DFT results

With DFT-r2SCAN, we obtain for PrCu3Ga2 (space group Cmmm, orthorhombic) a density of 8.01 g cm⁻³, a decomposition energy (negative if stable) of 7 meV atom⁻¹ and a density of states at the Fermi level of 0.37 per eV per atom. With r2SCAN+U, we obtain for MnGa2F6 (space group C2/c, monoclinic) a density of 3.81 g cm⁻³ and a decomposition energy (negative if stable) of 30 meV atom⁻¹. With DFT-r2SCAN, we obtain for VAu4 (space group I4/m, tetragonal) a density of 16.33 g cm⁻³, a decomposition energy (negative if stable) of 19 meV atom⁻¹, an energy of cohesion of 3.73 eV per atom and a density of states at the Fermi level of 0.41 per eV per atom. In experiments on BeAl2O4 (Pnma), the density is 3.73 g/cm³ (chrysoberyl, alexandrite variety). With r2SCAN+rVV10, we obtain for chrysoberyl (beryllium aluminate) a density of 3.72 g cm⁻³, a decomposition energy (negative if stable) of -16 meV atom⁻¹ and an energy of cohesion of 6.54 eV per atom.